Nb2TaCN2 (P3m1) by MACE-MPA-0 (machine-learned potential) -> ΔE_f -0.76 eV/atom
gallium phosphide (GaP) (P6_3/mmc) by DFT (PBEsol) -> ΔE_f -0.02 eV/atom [observed: GaP (zincblende, F-43m): formation enthalpy -100.2 kJ/mol (298 K)]